Computed values

## Fr2MnCl6 in Fm-3m
HISS results
theoretical band gap: 2.74 eV

## Cs$_2$TlVSe$_4$ (cesium thallium vanadium selenide) in I-42m, at a pressure of 2 GPa
mBJ results
theoretical band gap: 1.66 eV

## ordered Sn$_{0.5}$Si$_{0.5}$As in I-42d
AM05 results
theoretical band gap: 0.00 eV

## chalcopyrite CuGaTe2 in I-42d, +2% uniaxial strain along [100]
hybrid DFT (HSE06) results
theoretical band gap: 1.28 eV
measured: unstrained CuGaTe2 (chalcopyrite, I-42d): band gap = 1.23 eV

## intermetallic Mg$_2$CdSc$_6$In$_3$ in C2/m, +2.4% biaxial strain parallel to (100)
DFT (r2SCAN) results
theoretical band gap: 0.00 eV

## ordered Si$_{0.5}$Ge$_{2.5}$N$_4$ in Cc
DFT (r2SCAN) results
theoretical band gap: 3.29 eV

## cesium hexafluoroiodate(V) in R-3, +2% equibiaxial strain in (10-10), other strain components zero
mBJ results
theoretical band gap: 4.80 eV

## Ca3MgSe4 in Pm-3m
hybrid DFT (HSE06) results
theoretical band gap: 1.98 eV

## CdZnGeSe$_4$ in I-4, +1.2% strain applied along the [100] axis
hybrid DFT (HSE06) results
theoretical band gap: 1.82 eV

## intermetallic Ti$_8$Hg in I4/mmm
hybrid DFT (HSE06) results
theoretical band gap: 0.00 eV

## intermetallic La$_2$PtAuZn$_4$ in Amm2
optB88-vdW results
theoretical band gap: 0.00 eV

## AgAlSiSe$_4$ in I-4
TASK results
theoretical band gap: 3.55 eV

## GaAl$_4$N$_2$As$_3$ in R3m, +1.5% biaxial strain parallel to (0001)
hybrid DFT (HSE06) results
theoretical band gap: 0.00 eV

## intermetallic CoCu$_5$ in Cmmm
r²SCAN+rVV10 results
theoretical band gap: 0.00 eV

## CaAg$_2$Se$_2$ (calcium silver selenide) in P-3m1
r²SCAN50 results
theoretical band gap: 3.99 eV

## intermetallic ScPt$_2$In in Fm-3m
hybrid DFT (HSE06) results
theoretical band gap: 0.00 eV